{"compound": "cubic Y2O3", "space_group": "Ia-3", "system": "Ge on Y's site next to a vacancy of O, charge -2, spin 1/2, on the Y site with 6 O at a mean 2.28 Å, about C1 symmetry", "method": "HSE06", "net spin magnetization summed over all Ge sites [electrons]": 0.62, "net spin magnetization summed over all O sites [electrons]": 0.23, "net spin magnetization summed over all Y sites [electrons]": 0.14}
{"compound": "germanium-I", "system": "In-vacancy complex, experimental lattice constants, charge state 0, spin S = 1/2, near-C2h point symmetry", "method": "r2SCAN on HSE06 geometries", "remark": "probably depends on the cell's size; sensitive to the k-mesh", "net spin magnetization summed over all Ge sites [electrons]": 1.00, "net spin magnetization summed over all In sites [electrons]": 0.00}